RPBE on r²SCAN geometries gives Bi solute in titanium silicide (TiSi₂) (Fddd, orthorhombic) (rich limits set by the pure elements or spontaneous vacancies, ignoring other compounds) (remark: the same calculation in r2SCAN missed its lab check) an equilibrium activation energy for diffusion by the Si vacancy mechanism, relative to its most stable site (Ti-rich limit) of 1.98 eV and an equilibrium activation energy Q for diffusion via Si vacancies in the Si-rich limit, measured from its lowest-energy site of 2.75 eV.
DFT (r2SCAN) gives dissolved Pt in ZrSi2 (Cmcm) (rich limits set by the pure elements or spontaneous vacancies, ignoring other compounds) (remark: this method missed its lab check) an equilibrium activation energy for diffusion by the Si vacancy mechanism, relative to its most stable site (Zr-rich limit) of 1.94 eV and an equilibrium activation energy Q for diffusion via Si vacancies in the Si-rich limit, measured from its lowest-energy site of 2.73 eV.
DFT (r2SCAN) predicts that Ir solute in niobium silicide (NbSi₂) (P6₂22, hexagonal) (rich limits set by the pure elements or spontaneous vacancies, ignoring other compounds) (remark: this method missed its lab check) has an equilibrium activation energy for diffusion by the Si vacancy mechanism, relative to its most stable site (Nb-rich limit) of 2.02 eV and an equilibrium activation energy Q for diffusion via Si vacancies in the Si-rich limit, measured from its lowest-energy site of 4.49 eV.
PBEsol on r²SCAN geometries gives Ag solute in iridium silicide (IrSi) (Pnma, orthorhombic) (rich limits set by the pure elements or spontaneous vacancies, ignoring other compounds) (remark: the same calculation in r2SCAN missed its lab check) an equilibrium activation energy for diffusion by the Si vacancy mechanism, relative to its most stable site (Ir-rich limit) of 3.52 eV and an equilibrium activation energy Q for diffusion via Si vacancies in the Si-rich limit, measured from its lowest-energy site of 7.89 eV.
PBEsol on r²SCAN geometries predicts that Pd solute in tantalum silicide (TaSi₂) (P6₂22, hexagonal) (rich limits set by the pure elements or spontaneous vacancies, ignoring other compounds) (remark: the same calculation in r2SCAN missed its lab check) has an equilibrium activation energy for diffusion by the Si vacancy mechanism, relative to its most stable site (Ta-rich limit) of 2.24 eV and an equilibrium activation energy Q for diffusion via Si vacancies in the Si-rich limit, measured from its lowest-energy site of 3.81 eV.